Calculated properties

silylation Ta((CH₃)₃CN)(N(CH₃)₂)3 + SiH₂Cl₂ → Ta((CH₃)₃CN)(N(CH₃)₂)2(SiHCl₂) + HN(CH₃)₂ in the gas phase
functional: PBE0-D3(BJ)//ωB97X-D3(BJ)
remark: not checked against measurements
ΔH of reaction at 298 K: 43.9 kJ mol⁻¹

gas-phase ligand exchange Cu(P(CH3)3)Cp + AlCl3 → Cu(P(CH3)3)Cl + AlCpCl2
functional: PBE0-D3(BJ)//ωB97X-D3(BJ)
remark: not checked against measurements
ΔH of reaction at 298 K: -7.1 kJ mol⁻¹

the gas-phase protolysis WO2Cl2 + H2O2 → WO2(OOH)Cl + HCl
functional: CCSD(T)//ωB97X-D3(BJ)
remark: the same calculation in ωB97M-V missed its lab check on transition metals' reaction enthalpies
ΔH of reaction at 298 K: 5.3 kJ mol⁻¹

gas-phase protolysis Ti(N(CH3)2)2Cl2 + N2H4 → Ti(N(CH3)2)2(NH2NH)Cl + HCl
functional: r2SCAN-D4//ωB97X-D3(BJ)
remark: the same calculation in ωB97M-V missed its lab check on transition metals' reaction enthalpies
ΔH of reaction at 298 K: 58.2 kJ mol⁻¹

the gas-phase protolysis Rh(CH2CHCHCH2)Cp + CH3OH → Rh(CH2CHCHCH2)(CH3O) + CpH
functional: CCSD(T)//ωB97X-D3(BJ)
remark: the same calculation in ωB97M-V missed its lab check on transition metals' reaction enthalpies
ΔH of reaction at 298 K: 187.9 kJ mol⁻¹

the gas-phase protolysis Rh(hfac)(CO)2 + N2H4 → Rh(NH2NH)(CO)2 + Hhfac, Hhfac: hexafluoroacetylacetone (enol), hfac: hexafluoroacetylacetonate
functional: ωB97M-V//ωB97X-D3(BJ)
remark: this method missed its lab check on transition metals' reaction enthalpies
ΔH of reaction at 298 K: 81.2 kJ mol⁻¹
reaction Gibbs energy ΔrG at 100 °C and 1 bar: 69.4 kJ mol⁻¹
reaction Gibbs energy ΔrG at 200 °C and 1 bar: 65.6 kJ mol⁻¹
reaction Gibbs energy ΔrG at 300 °C and 1 bar: 61.8 kJ mol⁻¹
reaction Gibbs energy ΔrG at 400 °C and 1 bar: 57.9 kJ mol⁻¹

gas-phase abstraction Ru(CH3)Cp(CO)2 + CH3 → Ru(CH2)Cp(CO)2 + CH4
functional: ωB97M-V//ωB97X-D3(BJ)
remark: this method missed its lab check on transition metals' reaction enthalpies
ΔH of reaction at 298 K: -22.9 kJ mol⁻¹
reaction Gibbs energy ΔrG at 100 °C and 1 bar: -25.4 kJ mol⁻¹
reaction Gibbs energy ΔrG at 200 °C and 1 bar: -25.9 kJ mol⁻¹
reaction Gibbs energy ΔrG at 300 °C and 1 bar: -26.4 kJ mol⁻¹
reaction Gibbs energy ΔrG at 400 °C and 1 bar: -26.8 kJ mol⁻¹

gas-phase formation of Mo(OH)₂Cl₃ and HCl from Mo(OH)Cl₄ and H₂O by protonolysis
functional: r2SCAN-D4//ωB97X-D3(BJ)
remark: the same calculation in ωB97M-V missed its lab check on transition metals' reaction enthalpies
ΔH of reaction at 298 K: -3.2 kJ mol⁻¹

gas-phase formation of TaBr₃F₂ and HBr from TaBr₄F and HF by protonolysis
functional: r2SCAN-D4//ωB97X-D3(BJ)
remark: the same calculation in ωB97M-V missed its lab check on transition metals' reaction enthalpies
ΔH of reaction at 298 K: -47.3 kJ mol⁻¹

gas-phase reaction Ru(C2H5)Cp(CO)2 + SiH(OSiH3)3 → RuH(C2H5)(CO)2 + Si(OSiH3)3(cyclo[CHCHCHCHCH]), second reactant: a molecular model of a hydride; surface modeled: silica
functional: PBE0-D3(BJ)//ωB97X-D3(BJ) (ωB97X-V for some structures)
remark: not checked against measurements
ΔH of reaction at 298 K: 147.8 kJ mol⁻¹

gas-phase formation of BCl(CH₃)₂ and Al(CH₃)₂Cl from BCl₂CH₃ and Al(CH₃)₃ via ligand exchange
functional: CCSD(T)//ωB97X-D3(BJ)
remark: not checked against measurements
ΔH of reaction at 298 K: -97.2 kJ mol⁻¹

oxidative addition reaction RuCl₂(CO)₂ + CH₃CH₂I → Ru(C₂H₅)Cl₂I(CO)₂ in the gas phase
functional: PBE0-D3(BJ)//ωB97X-D3(BJ)
remark: the same calculation in ωB97M-V missed its lab check on transition metals' reaction enthalpies; a species has a lower, rearranged form
ΔH of reaction at 298 K: -3.4 kJ mol⁻¹

the gas-phase protolysis Ru(OH)2F3 + H2O → Ru(OH)3F2 + HF
functional: ωB97M-V//ωB97X-D3(BJ)
remark: this method missed its lab check on transition metals' reaction enthalpies
ΔH of reaction at 298 K: -23.9 kJ mol⁻¹
reaction Gibbs energy ΔrG at 100 °C and 1 bar: -20.5 kJ mol⁻¹
reaction Gibbs energy ΔrG at 200 °C and 1 bar: -19.7 kJ mol⁻¹
reaction Gibbs energy ΔrG at 300 °C and 1 bar: -19.0 kJ mol⁻¹
reaction Gibbs energy ΔrG at 400 °C and 1 bar: -18.4 kJ mol⁻¹

gas-phase abstraction Cu(Me-amd) + NH₂ → Cu(CH₃NC(CH₃)NCH₂) + NH₃, Me-amd: N,N'-dimethylacetamidinate
functional: r2SCAN-D4//ωB97X-D3(BJ)
remark: the same calculation in ωB97M-V missed its lab check on transition metals' reaction enthalpies
ΔH of reaction at 298 K: -140.9 kJ mol⁻¹

formation of GeH₂FSiF₃ from SiF₄ and GeH₂ via gas-phase insertion
functional: PW6B95-D3(BJ)//ωB97X-D3(BJ)
ΔH of reaction at 298 K: -62.2 kJ mol⁻¹

gas-phase oxidative-addition reaction [Ir(acac)(CO)₂] + HBr → [IrH(acac)Br(CO)₂], acac: acetylacetonate
functional: r2SCAN-D4//ωB97X-D3(BJ)
remark: the same calculation in ωB97M-V missed its lab check on transition metals' reaction enthalpies; the path may end in a higher isomer of the product
ΔH of reaction at 298 K: -66.5 kJ mol⁻¹

the gas-phase protolysis WO2ClI + HI → WO2I2 + HCl
functional: ωB97M-V//ωB97X-D3(BJ)
remark: this method missed its lab check on transition metals' reaction enthalpies
ΔH of reaction at 298 K: 6.9 kJ mol⁻¹
reaction Gibbs energy ΔrG at 100 °C and 1 bar: 10.3 kJ mol⁻¹
reaction Gibbs energy ΔrG at 200 °C and 1 bar: 11.4 kJ mol⁻¹
reaction Gibbs energy ΔrG at 300 °C and 1 bar: 12.4 kJ mol⁻¹
reaction Gibbs energy ΔrG at 400 °C and 1 bar: 13.6 kJ mol⁻¹

the gas-phase ligand exchange RuHF4 + SiH4 → RuH2F3 + SiH3F
functional: PBE0-D3(BJ)//ωB97X-D3(BJ)
remark: not checked against measurements; a species has a lower, rearranged form; a species is a high-lying doublet, not what would really form
ΔH of reaction at 298 K: -17.2 kJ mol⁻¹

gas-phase formation of WH₃(O)F and HF from WH₂(O)F₂ and H₂ by protonolysis
functional: PW6B95-D3(BJ)//ωB97X-D3(BJ)
remark: the same calculation in ωB97M-V missed its lab check on transition metals' reaction enthalpies
ΔH of reaction at 298 K: 82.4 kJ mol⁻¹

gas-phase addition of HI to RuOF₄ to form Ru(OH)F₄I
functional: PBE0-D3(BJ)//ωB97X-D3(BJ)
remark: not checked against measurements; spin-contaminated
ΔH of reaction at 298 K: -67.5 kJ mol⁻¹

gas-phase protolysis Rh(MeCp)(chd) + N₂H₄ → Rh(NH₂NH)(chd) + MeCpH, MeCpH: 1-methylcyclopentadiene, chd: 1,3-cyclohexadiene
functional: PW6B95-D3(BJ)//ωB97X-D3(BJ)
remark: the same calculation in ωB97M-V missed its lab check on transition metals' reaction enthalpies
ΔH of reaction at 298 K: 147.6 kJ mol⁻¹

gas-phase formation of Al(CH₃O)₂Cl and CH₄ from Al(CH₃O)(CH₃)Cl and CH₃OH by protonolysis
functional: PBE0-D3(BJ)//ωB97X-D3(BJ)
ΔH of reaction at 298 K: -115.2 kJ mol⁻¹

gas-phase formation of Si(OH)₄ and CH₃OH from Si(OCH₃)(OH)₃ and H₂O by protonolysis
functional: r2SCAN-D4//ωB97X-D3(BJ)
ΔH of reaction at 298 K: 2.2 kJ mol⁻¹

gas-phase formation of Ir(NH₂NH)Cl₂ and HCl from IrCl₃ and N₂H₄ by protonolysis
functional: r2SCAN-D4//ωB97X-D3(BJ)
remark: the same calculation in ωB97M-V missed its lab check on transition metals' reaction enthalpies; strong spin-orbit coupling is left out
ΔH of reaction at 298 K: -58.2 kJ mol⁻¹